Computed values

the wet-etch step in which aqueous F⁻ breaks the Si-O bond of the SiO2 cluster model Si(OSiH3)2F-OSiH3 (explicit solvation by 3 further H2O, 1 mol dm⁻³ etchant, by an associative mechanism) was studied in DLPNO-CCSD(T)/CBS//B3LYP-D4 plus ωB97M-V/SMD solvation (remark: this method missed its lab check; no saddle was found, so a constrained structure stands in for it), where its Gibbs energy of the second transition state relative to the separated reactants (Si-O breaks, 25 °C) equals 78.5 kJ/mol.
the aqueous cleavage of the Si-O bond of Si(OH)3-OSi(OH)2F (a cluster model of SiO2) by water (3 further explicit waters, in pure water, associative path) was studied in LC-ωPBE-D3(BJ)/SMD//B3LYP-D4 (remark: this method missed its lab check; in ωB97M-V/SMD it lies below a neighboring minimum, so is no barrier from that side), where its Gibbs energy of the second transition state relative to the separated reactants (H transfer, 25 °C) equals 69.3 kJ/mol and its Gibbs energy of the third transition state relative to the separated reactants (Si-O breaks and H transfer, 25 °C) equals 70.6 kJ/mol.
Within LC-ωPBE-D3(BJ)/SMD//B3LYP-D4, the aqueous cleavage of the Ti-N bond of Ti(OH)3-NHTi(OH)3 (a cluster model of the oxidised surface of a nitride of Ti) by NH2OH (by its O) (3 additional explicit water molecules, 1 M etchant, pathway in which the metal first binds the incoming group) (remark: this method missed its lab check; no saddle was found, so a constrained structure stands in for it; includes the metal's uptake of water; the metal may hold too few waters; forms with a further bridge, which can be much lower, were left out) is found to have a Gibbs energy of the second transition state relative to the separated reactants (Ti-N breaks, 25 °C) of -12.8 kJ/mol.
the aqueous oxidation of the Si-Ge bond of Si(GeH3)2(OH)-GeH3 (a cluster model of SiGe) by H2O2 with HCl (3 further explicit waters, etchant at 1 mol/L, its parts already together, multistep oxidation) was studied in PBE0-D3(BJ)/SMD//B3LYP-D4 (remark: this method missed its lab check; a structure keeps a stray imaginary mode), where its Gibbs energy of the second transition state relative to the separated reactants (Si-O forms, Ge-O forms, Si-Ge breaks and O-O breaks, 25 °C) equals 103.0 kJ/mol.
the aqueous cleavage of the Si-N bond of Si(NHSiH3)2(NH2)-NH2 (a cluster model of silicon nitride) by OH⁻ with N(CH3)4⁺ (3 further explicit waters, etchant at 1 mol/L, its parts already together, associative path) was studied in ωB97M-V/C-PCM//B3LYP-D4 (remark: this method missed its lab check; in ωB97M-V/SMD it lies below a neighboring minimum, so is no barrier from that side), where its Gibbs energy of the second transition state relative to the separated reactants (H transfer, 25 °C) equals 22.8 kJ/mol.
Within ωB97M-V/SMD//B3LYP-D4, the aqueous cleavage of the Si-P bond of SiF3-PH2 (a cluster model of phosphorus-doped silicon) by water (3 further explicit waters, in pure water, associative path) (remark: this method missed its lab check; in ωB97M-V/SMD it lies below a neighboring minimum, so is no barrier from that side) is found to have a Gibbs energy of the second transition state relative to the separated reactants (H transfer, 25 °C) of 12.6 kJ/mol.
cleavage of the Si-Si linkage in the Si cluster model SiH3-SiH3 by aqueous F⁻ (explicit solvation by 6 further H2O, 1 mol dm⁻³ etchant, by an associative mechanism) was studied in LC-ωPBE-D3(BJ)/SMD//B3LYP-D4 (remark: this method missed its lab check; no saddle was found, so a constrained structure stands in for it), where its Gibbs energy of the second transition state relative to the separated reactants (Si-Si breaks, 25 °C) equals 104.1 kJ/mol and its Gibbs energy of the third transition state relative to the separated reactants (Si-O forms, 25 °C) equals 103.3 kJ/mol.